First-principles data

Task: estimate the DFT (PBEsol) result for sphalerite-type CuF.
Answer: volume 13.5 Å³/atom